DFT results

When VSb2I2 in P-3m1 (ion: I, by: interstitial, directions: 1) is calculated with r2SCAN+rVV10 (on a learned potential's structures, which DFT didn't relax again where its forces were small, with any size correction from that potential's own relaxations), the lowest energy barrier for long-range migration of interstitial I is 0.47 eV.